Computed values

- Ti2Si (P-62m): GAM density of electronic states g(E) within roughly 0.2 eV on either side of the Fermi level 0.543 states/eV per atom
- monoclinic TaMoS4 (Pc), sheet, 2-layer stack: HSE06+D3(BJ) density of electronic states g(E) within roughly 0.2 eV on either side of the Fermi level 0.338 states/eV per atom
- (10-10) hexagonal Zr3RhPd2Al3 surface (P-62m), 18.5 Å thick layer: DFT (PBEsol) density of electronic states g(E) within roughly 0.2 eV on either side of the Fermi level 0.750 states/eV per atom
- (100) tetragonal NiAu4 surface (I4/m), 9.5 Å thick layer: r2SCAN meta-GGA density of electronic states g(E) within roughly 0.2 eV on either side of the Fermi level 0.515 states/eV per atom
- BaSr, (001) film, approx. thickness 10 Å, Cs instead of the outermost Ba: DFT (PBEsol) density of electronic states g(E) within roughly 0.2 eV on either side of the Fermi level 1.316 states/eV per atom
- (11-20) hcp Au surface, 8.6 Å thick layer: HSE06 hybrid DFT (remark: doubtful) density of electronic states g(E) within roughly 0.2 eV on either side of the Fermi level 0.157 states/eV per atom
- (010) monoclinic RhNiCu2 surface (C2/m), 7.7 Å thick layer: BLYP density of electronic states g(E) within roughly 0.2 eV on either side of the Fermi level 1.253 states/eV per atom, spin polarization near the Fermi level -30.05 %, highest spin moment of any atom 0.617 μB
- HgSnBi2 (R-3m): HSE06 hybrid DFT density of electronic states g(E) within roughly 0.2 eV on either side of the Fermi level 0.502 states/eV per atom, average Fermi velocity 11.25 10⁵ m/s
- (001) monoclinic In5Sn2 surface (C2/m), 22.1 Å thick layer: MS-B86bl (remark: doubtful) density of electronic states g(E) within roughly 0.2 eV on either side of the Fermi level 0.476 states/eV per atom
- La2SnSe, (010) film, ≈12-Å-thick layer with the outermost La substituted by Y, indices in the ordered crystal's lattice basis: DFT (PBEsol) density of electronic states g(E) within roughly 0.2 eV on either side of the Fermi level 0.505 states/eV per atom
- (001) tetragonal ScNi2Ge3 surface (I4/mmm), 11.9 Å thick layer: DFT (PBEsol) density of electronic states g(E) within roughly 0.2 eV on either side of the Fermi level 0.736 states/eV per atom
- orthorhombic LaYNiCu (Amm2): DFT-LDA density of electronic states g(E) within roughly 0.2 eV on either side of the Fermi level 0.848 states/eV per atom
- (10-10) rhombohedral Sn3BiTe4 surface (R-3m), 5.3 Å thick layer: DFT (PBEsol) density of electronic states g(E) within roughly 0.2 eV on either side of the Fermi level 0.310 states/eV per atom
- orthorhombic BaTeSe (Imm2): MS-B86bl density of electronic states g(E) within roughly 0.2 eV on either side of the Fermi level 0.201 states/eV per atom
- (100) tetragonal TiTaSi surface (P4/nmm), 10.7 Å thick layer: DFT-LDA density of electronic states g(E) within roughly 0.2 eV on either side of the Fermi level 0.840 states/eV per atom
- (001) orthorhombic Rh4Ni surface (Immm), 6.6 Å thick layer: DFT (PBEsol) density of electronic states g(E) within roughly 0.2 eV on either side of the Fermi level 2.005 states/eV per atom, spin polarization near the Fermi level -1.16 %, highest spin moment of any atom 0.501 μB
- (110) tetragonal Ti4RuFe3 surface (P4/mmm), 10.4 Å thick layer: DFT (PBEsol) density of electronic states g(E) within roughly 0.2 eV on either side of the Fermi level 0.766 states/eV per atom
- Hf2TiGe2 (P4/mbm), (101) surface, 9.8 Å film: HSE06 hybrid DFT density of electronic states g(E) within roughly 0.2 eV on either side of the Fermi level 0.618 states/eV per atom
- (110) tetragonal Y2CoAl surface (P4/mmm), 4.8 Å thick layer: DFT (PBEsol) density of electronic states g(E) within roughly 0.2 eV on either side of the Fermi level 1.172 states/eV per atom, highest spin moment of any atom 0.705 μB
- (010) orthorhombic RuNiCu surface (Imm2), 5.4 Å thick layer: DFT (PBEsol) density of electronic states g(E) within roughly 0.2 eV on either side of the Fermi level 1.314 states/eV per atom, spin polarization near the Fermi level -21.42 %, highest spin moment of any atom 0.713 μB
- BaPd4B (Pnma), (001) surface, 17.9 Å film: v2-sregTM density of electronic states g(E) within roughly 0.2 eV on either side of the Fermi level 0.294 states/eV per atom
- FeIrB, (100) film, ≈8-Å-thick layer with the outermost Fe substituted by Mn, indices in the ordered crystal's lattice basis: r2SCAN meta-GGA density of electronic states g(E) within roughly 0.2 eV on either side of the Fermi level 0.456 states/eV per atom, spin polarization near the Fermi level -19.45 %, highest spin moment of any atom 4.063 μB
- Fe2PdNi6, (001) film, ≈7-Å-thick layer with the outermost Ni substituted by Pt, indices in the ordered crystal's lattice basis: r2SCAN meta-GGA density of electronic states g(E) within roughly 0.2 eV on either side of the Fermi level 0.956 states/eV per atom, spin polarization near the Fermi level -64.85 %, highest spin moment of any atom 3.208 μB
- AuPd2InSn2 (P-3m1), (11-20) surface, 9.1 Å film: DFT (PBEsol) density of electronic states g(E) within roughly 0.2 eV on either side of the Fermi level 0.488 states/eV per atom
- (101) tetragonal Sc2RuZn2 surface (I4/mmm), 12.6 Å thick layer: r2SCAN meta-GGA (remark: doubtful) density of electronic states g(E) within roughly 0.2 eV on either side of the Fermi level 0.404 states/eV per atom
- (100) tetragonal Zr2Sb surface (I4/mmm), 10.2 Å thick layer: HSE06 hybrid DFT density of electronic states g(E) within roughly 0.2 eV on either side of the Fermi level 0.712 states/eV per atom
- (100) tetragonal V3Mo4 surface (I4/mmm), 7.6 Å thick layer: HSE06 hybrid DFT density of electronic states g(E) within roughly 0.2 eV on either side of the Fermi level 0.638 states/eV per atom
- (110) tetragonal NbAu surface (P4/mmm), 10.0 Å thick layer: mBEEF density of electronic states g(E) within roughly 0.2 eV on either side of the Fermi level 0.691 states/eV per atom
- (100) orthorhombic FeCo3Pd3 surface (Imm2), 4.0 Å thick layer: r2SCAN meta-GGA density of electronic states g(E) within roughly 0.2 eV on either side of the Fermi level 0.676 states/eV per atom, spin polarization near the Fermi level -60.36 %, highest spin moment of any atom 3.218 μB
- Sr2Pd2Ga, (100) film, ≈10-Å-thick layer with the outermost Sr substituted by Ba, indices in the ordered crystal's lattice basis: r2SCAN meta-GGA density of electronic states g(E) within roughly 0.2 eV on either side of the Fermi level 0.555 states/eV per atom
- Y2TeS (R3m), (11-20) surface, 7.9 Å film: DFT (PBEsol) density of electronic states g(E) within roughly 0.2 eV on either side of the Fermi level 0.710 states/eV per atom
- Pt2Al, (100) film, approx. thickness 11 Å, Pd instead of the outermost Pt: DFT (PBEsol) density of electronic states g(E) within roughly 0.2 eV on either side of the Fermi level 0.366 states/eV per atom